Simulation summary

Formula, Case, Method, Remark, Result
the aqueous reaction H2O + H16GeSi9 (SMILES [SiH2]1[SiH]2[SiH2][SiH]3[SiH2][SiH]1[SiH2][SiH]([SiH2]2)[GeH2]3) → H18GeOSi9 (SMILES [OH][GeH2][SiH]1[SiH2][SiH]2[SiH2][SiH2][SiH2][SiH]([SiH2]2)[SiH2]1), "undissociated molecules at 1 mol/L in pure water, no explicit solvent", ωB97M-V/SMD//B3LYP-D4, checked against only a few measurements, ΔG_rxn at 25 °C 42.4 kJ mol⁻¹; electronic reaction energy 18.7 kJ mol⁻¹
aqueous reaction H3PO4 + Zn(OH)(SH)(H2O)2 → Zn(OH)(OP(O)(OH)2)(H2O)2 + H2S, "undissociated molecules at 1 mol/L in pure water, no explicit solvent", r2SCAN-D4/SMD//B3LYP-D4, checked against only a few measurements, ΔG_rxn at 25 °C -22.9 kJ mol⁻¹